1. Hf$_{8}$Zr$_{8}$C$_{12}$F$_{9}$ (P-3m1): r2SCAN decomposition energy (negative if stable) 30 meV per atom, Fermi-level density of states 0.12 per eV per atom
2. ScBO$_{3}$ (C2/c): r2SCAN decomposition energy (negative if stable) 24 meV per atom
3. Be$_{15}$In$_{2}$Ge$_{15}$N$_{32}$ (P1): r²SCANh decomposition energy (negative if stable) 45 meV per atom
4. Zn$_{7}$In$_{2}$Te$_{9}$ (P3m1): r2SCAN decomposition energy (negative if stable) 37 meV per atom, Fermi-level density of states 0.07 per eV per atom
5. NaGdOs$_{3}$Si$_{3}$ (P4/nmm): r2SCAN decomposition energy (negative if stable) 23 meV per atom, Fermi-level density of states 0.29 per eV per atom
6. LiSbO3 (R3c): r²SCAN+rVV10 decomposition energy (negative if stable) 15 meV per atom
7. V3Ni9Cu2 (Cmmm): r2SCAN decomposition energy (negative if stable) 37 meV per atom, Fermi-level density of states 0.55 per eV per atom
8. LiBa$_{2}$AlO$_{4}$ (Cmc2$_{1}$): r2SCAN decomposition energy (negative if stable) 14 meV per atom
9. Y$_{12}$Hf$_{11}$WN$_{24}$ (P-3m1): r2SCAN (remark: with spin-orbit coupling) decomposition energy (negative if stable) 41 meV per atom
10. Zr3PdBi7 (Pnma): r2SCAN (remark: with spin-orbit coupling) decomposition energy (negative if stable) 40 meV per atom
11. SrBiO$_{3}$ (R-3): r2SCAN decomposition energy (negative if stable) 22 meV per atom
12. Rb$_{2}$ZnSiH$_{6}$ (R-3m): r2SCAN decomposition energy (negative if stable) 21 meV per atom
13. Bi$_{3}$Mo$_{4}$O$_{16}$ (Cc): r2SCAN decomposition energy (negative if stable) 41 meV per atom, Fermi-level density of states 0.13 per eV per atom
14. Pt$_{5}$Zn$_{2}$Ge (Pbam): r2SCAN decomposition energy (negative if stable) -15 meV per atom, Fermi-level density of states 0.16 per eV per atom
15. HfZr2WC4 (P63/mmc): r2SCAN decomposition energy (negative if stable) 17 meV per atom, Fermi-level density of states 0.06 per eV per atom
16. PbLaRhTiO$_{6}$ (Pc): r2SCAN (remark: with spin-orbit coupling) decomposition energy (negative if stable) 41 meV per atom